Simulation summary

With r2SCAN+rVV10, we obtain for initially bare CoSi2(111), ending in a Si-Co-Si trilayer, after adsorbing 16.4 F per nm² (1.10 nm² cell) (remark: a rebuilt layer, which a real surface needn't reach; r2SCAN+rVV10's magnetism here may be an artefact) a ⟨q_Bader⟩ before modification, lifted surface Si bonded to 3 added F of 0.41 e, a post-modification mean Bader charge, lifted surface Si bonded to 3 added F of 2.55 e, a mean interatomic distance r(Si–Co) in the unmodified structure for back bonds that remain intact when surface Si binds 3 added F and is lifted of 2.265 Å and a Si–Co bond length following modification, averaged over the intact back bonds of raised surface Si bonded to 3 added F of 2.258 Å.
With HSE06 on r2SCAN geometries, we obtain for Si₃Ge:B (P-4m2, [B] = 3.8×10²⁰ cm⁻³, 3.12% of Ge sites) (ordered alloy, periodic array of neutral dopants, at the undoped r2SCAN lattice, no spin-orbit coupling) (remark: this method missed its lab check) a hole optical mass from rigid-band filling of the pure host to the same carrier concentration of 0.331 m₀ and a bare plasma energy for the same number of holes in the rigid bands of the undoped host of 1.25 eV.
Calculations on a single interstitial Cu atom in a-SrTiO₃ (mean over cells' lowest sites) with r2SCAN+rVV10 on r2SCAN geometries (remark: not checked against measurements; a learned potential made the glass) yield a (2+/+) CTL above the VBM of 1.46 eV.
Calculations on the gas-phase dissociative electron attachment e⁻ + AlMe(SiH3) → Al(SiH3)⁻ + CH3 with ωB97M-V//ωB97X-D3(BJ) (remark: not checked against measurements) yield a minimum energy thermochemically required for the reaction at 0 K of 1.40 eV.
Calculations on SiH₃SiH₂* dissociation into SiH₃* and SiH₂* on Cu(111) with harmonic transition-state theory on r2SCAN+rVV10//rev-vdW-DF2 (remark: the same calculation in rev-vdW-DF2 missed its lab check on barriers) yield a decadic logarithm of the forward rate coefficient in s⁻¹ at 200 °C of 11.0, a decadic logarithm of the forward rate coefficient in s⁻¹ at 300 °C of 11.4, a decadic logarithm of the forward rate coefficient in s⁻¹ at 400 °C of 11.6 and a log₁₀(k_−1/s⁻¹), reverse step, per site with θ = 1 for each reacting adsorbate, T = 300 °C of 11.0.
Calculations on the band of the C-Si stretch of SiH bonded to C and two Cl (mixed with the skeletal bend at C bonded to four Si; one mode per cell) at the reacting site after the step SiH2Cl2(g) → SiHCl2* + H* (at the two atoms of one dimer (bare Si and bare C)) on pristine Si(001)(2×1) (2.4 nm² cell) with DFT (PBEsol) (remark: not checked against measurements; the product may have lower forms; rough, from few k-points) yield an IR intensity per cell summed over both in-plane directions of 290 km/mol.
With transition-state theory on HSE06-D3(BJ)//r2SCAN+rVV10, we obtain for the reaction O-H* + Zr(NMe2)4 → O-Zr(NMe2)3* + HNMe2 (first ligand exchange) on hydroxylated monoclinic ZrO₂(-111) with 4.5 bridging OH/nm² (1.33 nm² cell) (remark: r2SCAN+rVV10 missed its lab check on barriers; a higher saddle may lie on the way; a lower path may exist) a log10 of the surface reaction rate constant in s⁻¹, starting from the adsorbed state, at 100 °C of 9.7, a log10 of the surface reaction rate constant in s⁻¹, starting from the adsorbed state, at 200 °C of 10.4, a log10 of the surface reaction rate constant in s⁻¹, starting from the adsorbed state, at 300 °C of 10.9 and a log10 of the surface reaction rate constant in s⁻¹, starting from the adsorbed state, at 400 °C of 11.2.
Calculations on an O atom (bonded to 2 In, 1 Ga and 1 Zn at 1.94 to 2.23 Å) in amorphous InGaZnO₄ cooled from the melt at 270 K/ps (defect-free, quenched sample 3) with r2SCAN with semicore states (remark: such values missed their lab check; a learned potential made the glass) yield a ¹⁷O QCC (C_Q) of 3.76 MHz.
Calculations on the reaction [C5H14NSi]* + AlCl3 → Cl* + [C5H14NSi]AlCl2* at a full inhibitor layer of (dimethylamino)trimethylsilane (bound by SiMe3(NMe2) → SiC5H14N* + ½ H2; 2.0 per nm²) on bare W(110) slab (1.48 nm² cell, gas at 10 Pa) with transition-state theory on optB88-vdW//r2SCAN+rVV10 (remark: not checked against measurements; a higher saddle may lie on the way; from a constrained structure, not a true saddle; other bonds change too; with estimated vibrations) yield a log₁₀ of the net reaction rate per surface site (s⁻¹) at 150 °C, side reactions ignored of -10.8, a log₁₀ of the net reaction rate per surface site (s⁻¹) at 250 °C, side reactions ignored of -6.3 and a log₁₀ of the net reaction rate per surface site (s⁻¹) at 350 °C, side reactions ignored of -4.1.
Calculations on the vacancy–H complex (V_{Se}–Hᵢ) in 2H-WSe₂ (2H polytype, at the measured lattice, charge +1, atom: W with 1 H at 2.05 Å and 5 Se at 2.51 to 2.53 Å, 2.0 Å from the defect) with r2SCAN ΔSCF (remark: such values missed their lab check, which had only other elements; less sure, as charge may have moved towards the hole) yield a W 4f core-electron binding energy shift (ΔCEBE) relative to the pristine lattice of 0.59 eV and a ΔEB(W 4f) due to final-state effects (vs. the pristine host) of -0.04 eV.
Calculations on the SiO(a) → O(a) + Si(a) dissociation step on the Al-terminated Al₃Ta(110) facet with harmonic transition-state theory on optB88-vdW//rev-vdW-DF2 (remark: the same calculation in rev-vdW-DF2 missed its lab check on barriers) yield a decadic logarithm of the forward rate coefficient in s⁻¹ at 200 °C of 12.1, a decadic logarithm of the forward rate coefficient in s⁻¹ at 300 °C of 12.2, a decadic logarithm of the forward rate coefficient in s⁻¹ at 400 °C of 12.3, a log₁₀(k_−1/s⁻¹), reverse step, per site with θ = 1 for each reacting adsorbate, T = 300 °C of 9.2 and a log10 of the reactive sticking coefficient at 300 °C of 0.0.
Calculations on a neutral Pd atom interacting with a neutral Au atom in vacuum (lowest electronic state found) with scalar-relativistic r2SCAN yield a HOMO eigenvalue at an interatomic distance of 1.5 Å of -4.39 eV, a HOMO eigenvalue at an interatomic distance of 1.6 Å of -4.53 eV, a HOMO eigenvalue at an interatomic distance of 1.8 Å of -4.82 eV, a HOMO eigenvalue at an interatomic distance of 2 Å of -5.22 eV, a HOMO eigenvalue at an interatomic distance of 2.2 Å of -5.55 eV and a HOMO eigenvalue at an interatomic distance of 2.4 Å of -5.72 eV.
Calculations on interstitial H atom in the vicinity of the a-ZrO₂/a-Al₂O₃ interface (0.6 Å into the amorphous Al2O3 from interface 1, bonded to 1 O at charge +1, bonded to 1 Al + 1 Zr at charge -1) with r2SCAN meta-GGA (remark: one site in one model; the same calculation in HSE06 missed its lab check) yield a +1/-1 trap level above the valence band edge of amorphous ZrO₂ of 3.02 eV.
With HSE06 hybrid DFT, we obtain for a B-vacancy complex (B_{C}–V_{C}) in cubic diamond (C) (in the lowest form on its migration path) (remark: the pair may not be bound; the same calculation in r2SCAN missed its lab check) a charge-state -2 relaxation volume, Fermi level pinned to the valence band edge of 1.0 Å3 and a relaxation volume (charge state -2, electron reservoir at the CBM) of -0.7 Å3.
Calculations on an O atom (neighbours Zn at 1.99 Å (which has 4 O), Zn at 2.07 Å (5 O), In at 2.13 Å (4 O), In at 2.16 Å (4 O); 2.43 Å from the defect) at an O vacancy (charge 0; the missing O was bonded to 4 In; nearest metals In at 2.0 Å, In at 2.0 Å, In at 2.5 Å, In at 3.0 Å and Zn at 3.4 Å) in amorphous In-Ga-Zn oxide (In:Ga:Zn = 10:1:1) (1 eV broadening, energy scale calibrated to ZnO's measured peak) with LAK with a full core hole on r2SCAN geometries (remark: not checked against measurements; a learned potential made the glass; it may ionize in a larger cell) yield a maximum cross-section σ_max of the 1st of 3 O K-edge absorption peaks of 0.91 Mb, an O K-edge XAS intensity at the top of peak 2 of 3 (as a cross section) of 0.88 Mb and a σ_abs at the 3rd of 3 O K-edge peaks of 0.52 Mb.
Calculations on the reaction NbCp(CO)4* → NbCp(CO)3* + CO* on Si-terminated NbSi2(10-12) with harmonic transition-state theory on RPBE//rev-vdW-DF2 yield a log10 of the reactive sticking coefficient at 300 °C of -14.7.